Rb2ClF (space group P4/mmm) by DFT-LDA (remark: doubtful: the cell and its end members may not have kept one structure) => formation energy referenced to the Fm-3m phases of RbF and RbCl 116.3 meV per atom